Calculated properties

When Ba$_{3}$SrSn$_{4}$O$_{12}$ (barium strontium tin oxide) in #111 is calculated with MACE-MPA-0 (machine-learned potential) (remark: doubtful: the cell and its end members may not have kept one structure), the E$_{mix}$ (ref. SrSnO$_{3}$ and BaSnO$_{3}$, both I4/mcm) is 7.324 meV/atom.